First-principles data

- Mo(110) slab with a p(2×1) array of O adatoms in threefold-coordinated hollows (½ monolayer), C atom (bonded to 2 H, C and I) of intact adsorbed EtI, surface concentration Γ = 0.89 nm⁻²: RPBE ΔSCF on r2SCAN+rVV10 geometries (remark: not checked against measurements) core-level C 1s binding-energy shift (relative to C bonded to 2 H, C and I in gaseous EtI, after adding the adsorbate-free surface's work function) -2.02 eV